Simulation summary

monoclinic ZrTiPd₂Si₄ in Pm, biaxial ε∥ = -0.75%, (001) plane by r²SCAN => N(E) within ~0.2 eV of EF 0.388 states/eV per atom, energy difference ΔE with respect to the unstrained lattice 1.022 meV/atom, mean biaxial stress (tension positive) -1.363 GPa
rhombohedral Sc₂SbSe in R3̄m, -3.6% (112̄0) biaxial strain, out-of-plane dimension fixed by PBEsol => N(E) within ~0.2 eV of EF 0.454 states/eV per atom, average band velocity magnitude at EF 5.093 10⁵ m/s, energy difference ΔE with respect to the unstrained lattice 37.15 meV/atom, mean biaxial stress (tension positive) -8.218 GPa
tetragonal ZrNi₂Si₂ in I4/mmm, [100]–[001] shear strain: +6.75% by HSE06 => N(E) within ~0.2 eV of EF 0.377 states/eV per atom
SiC in P-4m2, +1% biaxial strain in the (001) plane by N12 => N(E) within ~0.2 eV of EF 0.223 states/eV per atom, energy difference ΔE with respect to the unstrained lattice 2.052 meV/atom, mean biaxial stress (tension positive) 3.093 GPa
hexagonal U₂NiZnSn₂ in P6̄m2 by PBEsol => N(E) within ~0.2 eV of EF 1.446 states/eV per atom, spin polarization near the Fermi level 34.67 %, largest local magnetic moment (spin contribution) 1.842 μB
Fe2PtPd3Ir2 in Pmmm by MS-B86bl => N(E) within ~0.2 eV of EF 0.901 states/eV per atom, spin polarization near the Fermi level 5.80 %, largest local magnetic moment (spin contribution) 3.353 μB
tetragonal Au₂CdZn in P4/mmm, initial space group Cmmm by PBEsol+D3(BJ) => N(E) within ~0.2 eV of EF 0.228 states/eV per atom
tetragonal Ti₃NbCu₂ in P4/mmm, biaxial ε∥ = +1.2%, (100) plane by OFR2 => N(E) within ~0.2 eV of EF 1.477 states/eV per atom
tetragonal carbon in I4/mmm by r2SCAN+D3(BJ)-ATM => N(E) within ~0.2 eV of EF 0.380 states/eV per atom, average band velocity magnitude at EF 8.463 10⁵ m/s
tetragonal MnCo₃Pt₂Ni₂ in P4̄m2, at p = 12 GPa by HSE06 => N(E) within ~0.2 eV of EF 0.358 states/eV per atom, spin polarization near the Fermi level -36.09 %, largest local magnetic moment (spin contribution) 4.010 μB
In2CoNiBi2 in R3m, on the lattice of In2CoNiSb2 by PBEsol => N(E) within ~0.2 eV of EF 0.418 states/eV per atom
monoclinic TiAu₂Ag₆ in C2/m by HSE06 => N(E) within ~0.2 eV of EF 0.343 states/eV per atom